First-principles data

oxygen interstitial (O_i) in low-density amorphous InGaZnO4, density 4.75 g/cc, at a site where it rests at charge 0 as a peroxide ion, with O bonded to Ga at 1.91 Å, In at 2.21 Å, and O bonded to Zn at 2.06 Å, In at 2.22 Å, Fermi level at the conduction band minimum, against ½O2; HSE06 (relaxed in HSE06) (remark: a learned potential made the glass; not checked against measurements, and a related check on crystals missed; one site in one model; a lower form of another sort isn't counted); formation energy at charge -1: -0.11 eV
α-quartz SiO2(10-10) with 7.6 vicinal silanols per nm², etch step (*O)3Si(OH) + HF(g) + NH3(g) → (*O)2SiF(OH) + *OH + NH3(g) (HF breaking the Si-O back bond, with NH3 as the proton's relay), 1.31 nm² cell; r²SCAN+rVV10 (remark: not checked against measurements); total binding energy of the two coadsorbed reactants relative to the free molecules and surface (negative if bound): -1.41 eV; reaction energy ΔE_r (free reactants → free products): 0.29 eV; ΔE_r for the most favorable site identified (isolated reactants → isolated products): -0.46 eV; reaction energy from separated reactants to adsorbed products: -0.27 eV
a-In–Ga–Zn–O with cation ratio In:Ga:Zn = 2:1:1, O atom (bonded to 2 In and 2 Zn; 3.48 Å from the defect) at interstitial H (charge -1; as H on metal; nearest metals Zn at 1.7 Å, In at 1.9 Å, In at 2.6 Å, Zn at 2.7 Å and In at 3.0 Å); DFT (r2SCAN) (remark: such values missed their lab check; a learned potential made the glass; usually not the lowest form at this charge); C_Q (e²qQ/h) of ¹⁷O: -2.07 MHz; quadrupole asymmetry parameter η: 0.47
4H-CSi, O_C defect, 4H polytype, hexagonal (h) C site, neutral, O relaxed off the site; DFT (r2SCAN) (remark: rough, as a distortion around the defect is nearly unstable); radial force constant for the shortest O–Si contact (counting Si atoms neighbouring O or its unrelaxed site): 11.7 eV/Å²; longitudinal force constant between O and the 2nd nearest of the Si atoms neighboring it or its starting site: 8.6 eV/Å²; stretching constant k(O–Si) for the 3rd nearest Si among atoms neighboring O or its starting site: -1.1 eV/Å²; stretching constant k(O–Si) for the 4th nearest Si among atoms neighboring O or its starting site: 2.8 eV/Å²
reaction Al(N(CH3)3)* → Al* + N(CH3)3* on Al-terminated θ-CuAl2(001); optB88-vdW//rev-vdW-DF2 (remark: the same calculation in rev-vdW-DF2 missed its lab check); forward barrier E_a,fwd, referenced to the adsorbed reactant: 0.41 eV
a-HfO2 with an OH site density of 6.7 sites/nm², tetrakis(tert-butoxo)hafnium adsorbed, 2.39 nm² cell, gas at 10 Pa; transition-state theory on r²SCAN+rVV10 (remark: not checked against measurements; one patch of a glass that a learned potential made); log10 of the equilibrium site occupancy (fraction of sites) by the intact molecule at 250 °C, neglecting reactions: 0.0
two-atom system of uncharged Ca and Se in free space, lowest electronic state found, head-on collision, by centre-of-mass energy; scalar-relativistic ωB97M-V (remark: not checked against measurements); distance of closest approach r_0 at E = 1000 eV: 0.535 angstrom; distance of closest approach r_0 at E = 3000 eV: 0.3667 angstrom
fluorinated β-Ga2O3(010), θ(F) = 11.6 nm⁻², reaction Ga* + NMe3(g) → Ga(NMe3)* at a top Ga atom (originally bonded to 3 F and 2 O), 1.37 nm² cell; ωB97M-V//r²SCAN+rVV10 (remark: not checked against measurements; the surface is metastable, as it has a lower form); energy of reaction for ligand uptake: -1.89 eV